a 3-atom Ru cluster on Mo(110), with half a layer of O in threefold hollows (2×1), lowest form found, including any reaction with the surface by r²SCAN+rVV10 (remark: this method missed its lab check; it reacts with the surface, and a lower structure may well be missing) -> E_b/n relative to isolated adatoms (positive = attractive) 0.71 eV, E_f/atom, referenced to the bulk metal 1.27 eV, cohesive energy per atom of the adsorbed cluster, including its bonding to the surface, vs. free atoms (positive = bound) 5.40 eV
amorphous InGaZnO4 of low density (5.53 g/cm³), Ga atom (bonded to 4 O at 1.81 to 1.90 Å), defect-free, quenched sample 6 by DFT-r2SCAN (remark: such values missed their lab check; a learned potential made the glass; the sign means little, as η is near 1) -> NQCC C_Q for Ga-71 20.3 MHz, η (EFG) 0.91
CuAu-ordered Ga0.5Al0.5As, P replacing Al, ordered phase of the alloy by DFT-HSE06 (remark: a charge may not be stable) -> PL band width W(300 K) for electron capture by the +2 state 0.25 eV
Ge (Fd-3m), pure shear stress on the (111) plane in the [-1-12] direction by DFT-PBEsol (remark: past the first instability in r2SCAN) -> τ_true at shear strain γ = 24.5% 7.55 GPa, τ_true at shear strain γ = 28% 6.66 GPa